Calculated properties

When Ir(SO4)2 (C2/m) is calculated with r²SCAN+rVV10, the mean Ir spin magnetic moment including the spin polarization it induces is 1 Bohr magnetons.
When VCr2Ru (F-43m) is calculated with r²SCAN, the mean V spin magnetic moment including the spin polarization it induces is 0.93 Bohr magnetons.
When EuZn13 (Fm-3c) is calculated with r²SCAN+U, the mean Eu spin magnetic moment including the spin polarization it induces is 7.16 Bohr magnetons.
When ScZrGe (P-62m) is calculated with r²SCAN (remark: With all its spins parallel, the crystal lies 23 meV per spin above this order in r2SCAN, which is far more than in the model. So its spins don't follow the model, and none of these values can be relied on), the mean Zr spin magnetic moment including the spin polarization it induces is 1.4 Bohr magnetons.
We ran r²SCAN+U on NaMg2VF8 (Cmmm) and found that its mean V spin magnetic moment including the spin polarization it induces is 2 Bohr magnetons.
We ran r²SCAN+U on NaSmCoWO6 (P2_1) and found that its mean Co spin magnetic moment including the spin polarization it induces is 3 Bohr magnetons.
When NbVPt2 (Cmmm) is calculated with r²SCAN (remark: With all its spins parallel, the crystal lies 70 meV per spin above this order in r2SCAN, which is far less than in the model. So its spins don't follow the model, and none of these values can be relied on), the mean V spin magnetic moment including the spin polarization it induces is 1.37 Bohr magnetons.
When trirutile CoSb2O6 is calculated with r²SCAN+U, the mean Co spin magnetic moment including the spin polarization it induces is 3 Bohr magnetons.
We ran r²SCAN on BaLa2Cr2O7 (I4/mmm) and found that its mean Cr spin magnetic moment including the spin polarization it induces is 2.92 Bohr magnetons.
We ran r²SCAN on Rb3RuO3 (Cmcm) and found that its mean Ru spin magnetic moment including the spin polarization it induces is 1 Bohr magnetons.
When CoCr2Se3S (Cm) is calculated with r²SCAN, the mean Co spin magnetic moment including the spin polarization it induces is 2.7 Bohr magnetons.
When Sr2ZnRhO6 (P2_1/c) is calculated with r²SCAN, the mean Rh spin magnetic moment including the spin polarization it induces is 2.9 Bohr magnetons.
When SnMo(PO4)2 (C2/m) is calculated with r²SCAN+U, the mean Mo spin magnetic moment including the spin polarization it induces is 2 Bohr magnetons.
We ran r²SCAN+U on MnF2 (Pbcn) and found that its mean Mn spin magnetic moment including the spin polarization it induces is 5 Bohr magnetons.
We ran r²SCAN on MnCN2 (R-3m) and found that its mean Mn spin magnetic moment including the spin polarization it induces is 4.92 Bohr magnetons.
When Na2Tl2MnO6 (C2/m) is calculated with r²SCAN, the mean Mn spin magnetic moment including the spin polarization it induces is 2.96 Bohr magnetons.
When Tl3OsBr7 (P1) is calculated with r²SCAN+rVV10, the mean Os spin magnetic moment including the spin polarization it induces is 2 Bohr magnetons.
When CrThSe3 (Pnma) is calculated with r²SCAN, the mean Cr spin magnetic moment including the spin polarization it induces is 4 Bohr magnetons.
When Rb3NaMn2Br8 (P-3m1) is calculated with r²SCAN+U+rVV10, the mean Mn spin magnetic moment including the spin polarization it induces is 5 Bohr magnetons.
We ran r²SCAN+U+rVV10 on Bi2FeO(SeO3)2Cl3 (P2_1/m) and found that its mean Fe spin magnetic moment including the spin polarization it induces is 5 Bohr magnetons.
When NbCoAu (Cmcm) is calculated with r²SCAN (remark: With all its spins parallel, the crystal lies 24 meV per spin above this order in r2SCAN, which is far more than in the model. So its spins don't follow the model, and none of these values can be relied on), the mean Co spin magnetic moment including the spin polarization it induces is 1.01 Bohr magnetons.
We ran r²SCAN on Cr3FeAl2 (P4mm) and found that its mean Fe spin magnetic moment including the spin polarization it induces is 2.57 Bohr magnetons.
When Ir2VGa (P4/mmm) is calculated with r²SCAN, the mean V spin magnetic moment including the spin polarization it induces is 0.66 Bohr magnetons.
When Sr2CrOsO6 (R-3) is calculated with r²SCAN, the mean Cr spin magnetic moment including the spin polarization it induces is 2.71 Bohr magnetons and the mean Os spin magnetic moment including the spin polarization it induces is 2.69 Bohr magnetons.